DFT results

r2SCAN+rVV10 gives Gd-155 Moessbauer spectrometry of Tl₃GdBr₆ (P2₁/c) a δ(Gd) relative to the SmPd₃ source of 0.52 mm/s, a Gd quadrupole coupling constant of 0.69 mm/s, a gadolinium electric field gradient (V_zz) of 1.58 ×10²¹ V/m² and a η of the EFG at Gd of 0.74.
r²SCAN predicts that Gd-155 Moessbauer spectrometry of GdNpPO (Pmc2₁) has a δ(Gd) relative to the SmPd₃ source of 0.45 mm/s, a Gd quadrupole coupling constant of 7.83 mm/s, a gadolinium electric field gradient (V_zz) of 17.8 ×10²¹ V/m² and a η of the EFG at Gd of 0.53.
r²SCAN gives Gd-155 Moessbauer spectrometry of scheelite GdVO₄ a δ(Gd) relative to the SmPd₃ source of 0.57 mm/s, a Gd quadrupole coupling constant of -3.43 mm/s, a gadolinium electric field gradient (V_zz) of -7.80 ×10²¹ V/m² and a η of the EFG at Gd of 0.00.
r²SCAN gives the 155Gd Mössbauer spectrum of GdNiIn (P-62m) a δ(Gd) relative to the SmPd₃ source of 0.33 mm/s, a Gd quadrupole coupling constant of -0.98 mm/s, a gadolinium electric field gradient (V_zz) of -2.23 ×10²¹ V/m² and a η of the EFG at Gd of 0.61.
r²SCAN predicts that Gd-155 Moessbauer spectrometry of RbK₂Gd(PO₄)₂ (P3̄m1) has a δ(Gd) relative to the SmPd₃ source of 0.55 mm/s, a Gd quadrupole coupling constant of 1.08 mm/s, a gadolinium electric field gradient (V_zz) of 2.46 ×10²¹ V/m² and a η of the EFG at Gd of 0.00.
r²SCAN predicts that Gd-155 Moessbauer spectrometry of CsGd(SO₄)₂ (P3̄) has a δ(Gd) relative to the SmPd₃ source of 0.57 mm/s, a Gd quadrupole coupling constant of -1.86 mm/s, a gadolinium electric field gradient (V_zz) of -4.23 ×10²¹ V/m² and a η of the EFG at Gd of 0.00.
r2SCAN+rVV10 gives Gd-155 Moessbauer spectrometry of Gd₂MgSe₄ spinel a δ(Gd) relative to the SmPd₃ source of 0.50 mm/s, a Gd quadrupole coupling constant of 0.87 mm/s, a gadolinium electric field gradient (V_zz) of 1.98 ×10²¹ V/m² and a η of the EFG at Gd of 0.01.
r²SCAN gives Gd-155 Moessbauer spectrometry of GdRu₂Al₁₀ (Cmcm) a δ(Gd) relative to the SmPd₃ source of 0.53 mm/s, a Gd quadrupole coupling constant of -0.91 mm/s, a gadolinium electric field gradient (V_zz) of -2.06 ×10²¹ V/m² and a η of the EFG at Gd of 0.87.
r²SCAN predicts that the 155Gd Mössbauer spectrum of Gd2FeCoSi2 (P-4m2) has a δ(Gd) relative to the SmPd₃ source of 0.36 mm/s, a Gd quadrupole coupling constant of -1.33 mm/s, a gadolinium electric field gradient (V_zz) of -3.03 ×10²¹ V/m² and a η of the EFG at Gd of 0.71.
r2SCAN+rVV10 gives the 155Gd Mössbauer spectrum of KGdMnS3 (Cmcm) a δ(Gd) relative to the SmPd₃ source of 0.51 mm/s, a Gd quadrupole coupling constant of 4.38 mm/s, a gadolinium electric field gradient (V_zz) of 9.95 ×10²¹ V/m² and a η of the EFG at Gd of 0.44.
r²SCAN gives Gd-155 Moessbauer spectrometry of Gd₂Hf₂O₇ (Fd3̄m) a δ(Gd) relative to the SmPd₃ source of 0.62 mm/s, a Gd quadrupole coupling constant of -8.83 mm/s, a gadolinium electric field gradient (V_zz) of -20.1 ×10²¹ V/m² and a η of the EFG at Gd of 0.00.
r²SCAN gives Gd-155 Moessbauer spectrometry of NaGdRe₄O₁₆·4H₂O (P4̄n2) a δ(Gd) relative to the SmPd₃ source of 0.60 mm/s, a Gd quadrupole coupling constant of -4.26 mm/s, a gadolinium electric field gradient (V_zz) of -9.67 ×10²¹ V/m² and a η of the EFG at Gd of 0.63.
r2SCAN+rVV10 predicts that Gd-155 Moessbauer spectrometry of C₆H₁₄ClGdN₁₀O₇ (P1̄) has a δ(Gd) relative to the SmPd₃ source of 0.60 mm/s, a Gd quadrupole coupling constant of 5.50 mm/s, a gadolinium electric field gradient (V_zz) of 12.5 ×10²¹ V/m² and a η of the EFG at Gd of 0.64.
r²SCAN predicts that Gd-155 Moessbauer spectrometry of Gd₂CI (P6₃/mmc) has a δ(Gd) relative to the SmPd₃ source of 0.40 mm/s, a Gd quadrupole coupling constant of 4.91 mm/s, a gadolinium electric field gradient (V_zz) of 11.2 ×10²¹ V/m² and a η of the EFG at Gd of 0.00.
r²SCAN predicts that Gd-155 Moessbauer spectrometry of LiGdP₄O₁₂ (C2/c) has a δ(Gd) relative to the SmPd₃ source of 0.61 mm/s, a Gd quadrupole coupling constant of -2.78 mm/s, a gadolinium electric field gradient (V_zz) of -6.32 ×10²¹ V/m² and a η of the EFG at Gd of 0.82.
r²SCAN predicts that Gd-155 Moessbauer spectrometry of GdRu₂SiC (Cmcm) has a δ(Gd) relative to the SmPd₃ source of 0.55 mm/s, a Gd quadrupole coupling constant of -1.25 mm/s, a gadolinium electric field gradient (V_zz) of -2.85 ×10²¹ V/m² and a η of the EFG at Gd of 0.22.
r²SCAN gives the 155Gd Mössbauer spectrum of GdCu5 (P6/mmm) a δ(Gd) relative to the SmPd₃ source of 0.28 mm/s, a Gd quadrupole coupling constant of 5.19 mm/s, a gadolinium electric field gradient (V_zz) of 11.8 ×10²¹ V/m² and a η of the EFG at Gd of 0.00.
r2SCAN+rVV10 gives Gd-155 Moessbauer spectrometry of FrGdGeS₄ (P2₁2₁2₁) a δ(Gd) relative to the SmPd₃ source of 0.56 mm/s, a Gd quadrupole coupling constant of -3.37 mm/s, a gadolinium electric field gradient (V_zz) of -7.66 ×10²¹ V/m² and a η of the EFG at Gd of 0.62.
r²SCAN gives Gd-155 Moessbauer spectrometry of Rb₅GdCr₄O₁₆ (P2/m) a δ(Gd) relative to the SmPd₃ source of 0.57 mm/s, a Gd quadrupole coupling constant of -9.66 mm/s, a gadolinium electric field gradient (V_zz) of -22.0 ×10²¹ V/m² and a η of the EFG at Gd of 0.18.
r²SCAN gives the 155Gd Mössbauer spectrum of Gd(OH)S (P21/m) a δ(Gd) relative to the SmPd₃ source of 0.53 mm/s, a Gd quadrupole coupling constant of 2.76 mm/s, a gadolinium electric field gradient (V_zz) of 6.27 ×10²¹ V/m² and a η of the EFG at Gd of 0.62.
r²SCAN predicts that Gd-155 Moessbauer spectrometry of KGd(CO₃)F₂ (Fddd) has a δ(Gd) relative to the SmPd₃ source of 0.60 mm/s, a Gd quadrupole coupling constant of -4.46 mm/s, a gadolinium electric field gradient (V_zz) of -10.1 ×10²¹ V/m² and a η of the EFG at Gd of 0.95.
r²SCAN predicts that Gd-155 Moessbauer spectrometry of quadruple perovskite GdCu₃Mn₄O₁₂ has a δ(Gd) relative to the SmPd₃ source of 0.64 mm/s and a Gd quadrupole coupling constant of 0.00 mm/s.
r²SCAN predicts that the 155Gd Mössbauer spectrum of GdBiF6 (Amm2) has a δ(Gd) relative to the SmPd₃ source of 0.64 mm/s, a Gd quadrupole coupling constant of 5.24 mm/s, a gadolinium electric field gradient (V_zz) of 11.9 ×10²¹ V/m² and a η of the EFG at Gd of 0.42.
r²SCAN gives Gd-155 Moessbauer spectrometry of MgCu2-type GdAl₂ a δ(Gd) relative to the SmPd₃ source of 0.40 mm/s and a Gd quadrupole coupling constant of 0.00 mm/s.